DFT results

LC-ωPBE-D3(BJ)/SMD//B3LYP-D4 with no outer waters run on aqueous conversion of [Cu(C4H5NO4)(H2O)3] (octahedral, doublet, ligand bound by 1 amine N and 2 carboxyl O) to [Cu(C4H5NO4)(H2O)] (square planar, doublet, ligand bound by 1 amine N and 2 carboxyl O), balanced by liquid water; ligand, in any protonation state: iminodiacetate (remark: not checked against measurements) finished: standard Gibbs energy change at 25 °C = -6.6 kJ/mol
PBE0-D3(BJ)/SMD//B3LYP-D4 with no outer waters run on aqueous conversion of [TaO(H3SiO4)(OH)3(H2O)]⁻ (distorted octahedral, singlet, ligand bound by 1 O, protonated at O ×3) to [TaO(H3SiO4)(OH)3]⁻ (square pyramidal, singlet, ligand bound by 1 O, protonated at O ×3), balanced by liquid water; ligand, in any protonation state: silicate (remark: not checked against measurements) finished: standard Gibbs energy change at 25 °C = -0.9 kJ/mol
ωB97M-V/SMD//B3LYP-D4 with 12 explicit outer waters and a learned potential's vibrations run on the aqueous conversion of [SiO(OH)3]⁻ (tetrahedral, singlet) to [Si(OH)5]⁻ (trigonal bipyramidal, singlet), balanced by liquid water (remark: not checked against measurements; unsure by about 10 kJ/mol) finished: standard Gibbs energy change at 25 °C = 39.0 kJ/mol
LC-ωPBE-D3(BJ)/SMD//B3LYP-D4 with no outer waters run on aqueous conversion of [In(C3H4N2)(H2O)5]³⁺ (octahedral, singlet, ligand bound by 1 ring N, protonated at ring N) to [In(C3H4N2)(H2O)6]³⁺ (pentagonal bipyramidal, singlet, ligand bound by 1 ring N, protonated at ring N), balanced by liquid water; ligand, in any protonation state: pyrazole (remark: not checked against measurements; a structure keeps a stray imaginary mode) finished: standard Gibbs energy change at 25 °C = 25.4 kJ/mol
PBE0-D3(BJ)/SMD//B3LYP-D4 with no outer waters run on aqueous conversion of [In(C2HO4)(H2O)6]²⁺ (pentagonal bipyramidal, singlet, ligand bound by 1 carboxyl O, protonated at carboxyl O) to [In(C2HO4)(H2O)4]²⁺ (octahedral, singlet, ligand bound by 2 carboxyl O, protonated at carboxyl O), balanced by liquid water; ligand, in any protonation state: oxalate (remark: not checked against measurements) finished: standard Gibbs energy change at 25 °C = -22.0 kJ/mol
ωB97M-V/SMD//B3LYP-D4 with no outer waters run on aqueous conversion of [Ni(C6H15NO3)(H2O)2]²⁺ (octahedral, triplet, ligand bound by 3 alcohol OH and 1 amine N, protonated at coordinated alcohol O ×3) to [Ni(C6H15NO3)(H2O)3]²⁺ (octahedral, triplet, ligand bound by 2 alcohol OH and 1 amine N, protonated at alcohol O and coordinated alcohol O ×2), balanced by liquid water; ligand, in any protonation state: triethanolamine (remark: not checked against measurements) finished: standard Gibbs energy change at 25 °C = 9.7 kJ/mol
ωB97M-V/SMD//B3LYP-D4 with no outer waters run on aqueous conversion of [ZrF2(H2O)6]²⁺ (dodecahedral, singlet) to [ZrF2(H2O)5]²⁺ (capped trigonal prismatic, singlet), stoichiometry completed with H₂O(l) (remark: not checked against measurements) finished: standard Gibbs energy change at 25 °C = 5.1 kJ/mol
ωB97M-V/SMD//B3LYP-D4 with no outer waters run on aqueous conversion of [Al(C2H3O2)2(H2O)4]⁺ (octahedral, singlet, ligand bound by 2 carboxyl O) to [Al(C2H3O2)2(H2O)3]⁺ (octahedral, singlet, ligand bound by 3 carboxyl O), balanced by liquid water; ligand, in any protonation state: acetate (remark: not checked against measurements) finished: standard Gibbs energy change at 25 °C = 6.0 kJ/mol
LC-ωPBE-D3(BJ)/SMD//B3LYP-D4 with no outer waters run on aqueous conversion of [Cr(HO2)2(OH)(H2O)3] (octahedral, quartet, ligand bound by 2 O, protonated at O ×2) to [Cr(HO2)(O2)(H2O)3] (octahedral, quartet, ligand bound by 3 O, protonated at O), balanced by liquid water; ligand, in any protonation state: peroxide (remark: not checked against measurements) finished: standard Gibbs energy change at 25 °C = 4.4 kJ/mol
ωB97M-V/SMD//B3LYP-D4 with no outer waters run on aqueous conversion of [FeCl3(OH)]⁻ (tetrahedral, sextet) to [FeCl3(OH)(H2O)]⁻ (trigonal bipyramidal, sextet), stoichiometry completed with H₂O(l) (remark: not checked against measurements) finished: standard Gibbs energy change at 25 °C = 18.2 kJ/mol
ωB97M-V/SMD//B3LYP-D4 with 12 explicit outer waters and a learned potential's vibrations run on aqueous conversion of [Hf(C6H5O7)(OH)2(H2O)2]⁻ (capped trigonal prismatic, singlet, ligand bound by 1 alcohol O and 2 carboxyl O, protonated at carboxyl O) to [Hf(C6H6O7)(OH)3(H2O)]⁻ (octahedral, singlet, ligand bound by 1 alcohol O and 1 carboxyl O, protonated at carboxyl O ×2), balanced by liquid water; ligand, in any protonation state: citrate (remark: not checked against measurements; unsure by about 10 kJ/mol) finished: standard Gibbs energy change at 25 °C = 24.0 kJ/mol
PBE0-D3(BJ)/SMD//B3LYP-D4 with no outer waters run on aqueous conversion of H2P2O7²⁻ (singlet, protonated at phosphoryl O ×2) to H2P2O7²⁻ (singlet, closed by a hydrogen bond from an acidic OH to another of its oxygens, protonated at phosphoryl O ×2), ligand, in any protonation state: pyrophosphate (remark: not checked against measurements) finished: standard Gibbs energy change at 25 °C = -14.8 kJ/mol
r2SCAN-D4/SMD//B3LYP-D4 with no outer waters run on aqueous conversion of [Ga(C3H7NO2)(OH)(H2O)4]²⁺ (octahedral, singlet, ligand bound by 1 carboxyl O, protonated at amine N) to [Ga(C3H6NO2)(H2O)4]²⁺ (octahedral, singlet, ligand bound by 1 amine N and 1 carboxyl O), balanced by liquid water; ligand, in any protonation state: β-alaninate (remark: not checked against measurements) finished: standard Gibbs energy change at 25 °C = 13.4 kJ/mol
LC-ωPBE-D3(BJ)/SMD//B3LYP-D4 with no outer waters run on aqueous conversion of [B(OH)4]⁻ (tetrahedral, singlet) to [BO(OH)2]⁻ (trigonal planar, singlet), stoichiometry completed with H₂O(l) (remark: not checked against measurements) finished: standard Gibbs energy change at 25 °C = 10.6 kJ/mol
ωB97M-V/SMD//B3LYP-D4 with 12 explicit outer waters and a learned potential's vibrations run on aqueous conversion of [Ga(C2H8N2)2(H2O)2]³⁺ (octahedral, singlet, ligand bound by 4 amine N) to [Ga(C2H8N2)(C2H9N2)(OH)(H2O)2]³⁺ (octahedral, singlet, ligand bound by 3 amine N, protonated at amine N), balanced by liquid water; ligand, in any protonation state: ethylenediamine (remark: not checked against measurements; unsure by about 10 kJ/mol) finished: standard Gibbs energy change at 25 °C = 4.0 kJ/mol
PBE0-D3(BJ)/SMD//B3LYP-D4 with no outer waters run on aqueous conversion of [InCl3(H2O)3] (distorted octahedral, singlet) to [InCl3(H2O)] (tetrahedral, singlet), stoichiometry completed with H₂O(l) (remark: not checked against measurements) finished: standard Gibbs energy change at 25 °C = 3.1 kJ/mol
PBE0-D3(BJ)/SMD//B3LYP-D4 with no outer waters run on the aqueous conversion of [Hf(C3H2O4)(OH)2(H2O)3] (distorted pentagonal bipyramidal, singlet, ligand bound by 2 carboxyl O) to [Hf(C3H2O4)(OH)2(H2O)2] (octahedral, singlet, ligand bound by 2 carboxyl O), balanced by liquid water; ligand, in any protonation state: malonate (remark: not checked against measurements) finished: standard Gibbs energy change at 25 °C = -16.6 kJ/mol
r2SCAN-D4/SMD//B3LYP-D4 with no outer waters run on aqueous conversion of [Zn(HO2)(H2O)5]⁺ (octahedral, singlet, ligand bound by 1 O, protonated at O) to [Zn(HO2)(H2O)4]⁺ (trigonal bipyramidal, singlet, ligand bound by 1 O, protonated at O), balanced by liquid water; ligand, in any protonation state: peroxide (remark: not checked against measurements) finished: standard Gibbs energy change at 25 °C = 3.0 kJ/mol
LC-ωPBE-D3(BJ)/SMD//B3LYP-D4 with no outer waters run on aqueous conversion of [Cu(C6H6O7)(H2O)3] (octahedral, doublet, ligand bound by 1 alcohol OH and 2 carboxyl O, protonated at carboxyl O and coordinated alcohol O) to [Cu(C6H6O7)(H2O)2] (square pyramidal, doublet, ligand bound by 1 alcohol O and 2 carboxyl O, protonated at carboxyl O ×2), balanced by liquid water; ligand, in any protonation state: citrate (remark: not checked against measurements) finished: standard Gibbs energy change at 25 °C = -4.0 kJ/mol
PBE0-D3(BJ)/SMD//B3LYP-D4 with no outer waters run on aqueous conversion of [Cu(C5H7NO4)(H2O)]⁻ (distorted T-shaped, singlet, ligand bound by 1 amine N and 1 carboxyl O) to [Cu(C5H7NO4)(H2O)2]⁻ (T-shaped, singlet, ligand bound by 1 amine N), balanced by liquid water; ligand, in any protonation state: L-glutamate (remark: not checked against measurements) finished: standard Gibbs energy change at 25 °C = 7.3 kJ/mol
LC-ωPBE-D3(BJ)/SMD//B3LYP-D4 with no outer waters run on aqueous conversion of [Sr(C3H2O4)(H2O)6] (square antiprismatic, singlet, ligand bound by 2 carboxyl O) to [Sr(C3H2O4)(H2O)7] (square antiprismatic, singlet, ligand bound by 1 carboxyl O), balanced by liquid water; ligand, in any protonation state: malonate (remark: not checked against measurements) finished: standard Gibbs energy change at 25 °C = 3.9 kJ/mol
r2SCAN-D4/SMD//B3LYP-D4 with no outer waters run on aqueous conversion of [Cu(C4H5NO4)(H2O)]⁻ (distorted T-shaped, singlet, ligand bound by 1 amine N and 1 carboxyl O) to [Cu(C4H5NO4)]⁻ (T-shaped, singlet, ligand bound by 1 amine N and 2 carboxyl O), balanced by liquid water; ligand, in any protonation state: iminodiacetate (remark: not checked against measurements) finished: standard Gibbs energy change at 25 °C = 0.3 kJ/mol
LC-ωPBE-D3(BJ)/SMD//B3LYP-D4 with no outer waters run on aqueous conversion of [MoO3(H3SiO4)2(H2O)]²⁻ (distorted octahedral, singlet, ligand bound by 2 O, protonated at O ×6) to [MoO2(H3SiO4)2(OH)2]²⁻ (octahedral, singlet, ligand bound by 2 O, protonated at O ×6), balanced by liquid water; ligand, in any protonation state: silicate (remark: not checked against measurements) finished: standard Gibbs energy change at 25 °C = 8.2 kJ/mol
r2SCAN-D4/SMD//B3LYP-D4 with no outer waters run on the aqueous conversion of [Fe(NH3)3(OH)(H2O)]⁺ (trigonal bipyramidal, quintet) to [Fe(NH3)3(OH)]⁺ (tetrahedral, quintet), balanced by liquid water (remark: not checked against measurements) finished: standard Gibbs energy change at 25 °C = 1.6 kJ/mol